C interstitial near the interface of SiO2 on both c-plane faces of 4H-SiC (model no. 3), Si-face (0001) 4H-SiC/a-SiO2 interface 1, 4.9 Å on the SiO2 side, bonded to 1 O + 1 Si in the +2 state and to 1 O + 2 Si in the -1 state | HSE06 (remark: one site in one model; a metastable level; includes a wider rearrangement of the stack; this method missed its lab check; includes rebonding) | Franck–Condon level for +1 → 0 above the valence band top of 4H-SiC: 2.52 eV | E_relax after vertical transition (+1 → 0): 2.43 eV | ΔQ (+1/0): 15.5 amu^½ Å